When SrZnSnS4 (I-4) is calculated with r2SCAN meta-GGA, the atomic volume is 26 Å³ per atom.
When LiTm2AsS2 (No. 194) is calculated with r2SCAN meta-GGA (remark: 4f levels left out), the theoretical E_g^dir is 1.66 eV.
When BiMgSbO6 (No. 102) is calculated with r2SCAN meta-GGA, the theoretical E_g is 0.8 eV.
We ran r2SCAN meta-GGA on a (10-12) slab of BaPdP (No. 194) and found that its electron work function is 3.2 eV.